Calculations on the (010) facet of GeN4Si2 [No. 11] (5.9 Å film) with LDA yield an electron affinity of 4.8 eV.